Computed values

Crystal, Symmetry, Case, Theory, Electronic density of states near the Fermi level (within about 0.2 eV) [states/eV per atom]
MgSc2Ir(110), Fm-3m, film thickness 9.4 Å, DFT-PBEsol, 0.986
Ca2Pt2Cd(010), Immm, film thickness 8.7 Å, DFT-r2SCAN, 0.358
BaNi2Si, -, "(100) slab, thickness ~10 Å, La replacing the outermost Ba atoms", DFT-r2SCAN, 0.719
RuNi4Al5(101), P4/m, film thickness 10.7 Å, SCAN+rVV10, 0.507